DD-RSH-CAM run on Ga3AlP4 [P-43m, #215], Cr-for-Ga substitution, an ordered alloy finished: d_NN(Cr–P) at q = -2 = 2.42 Å, off-center displacement of Cr (charge state -2) = 0.00 Å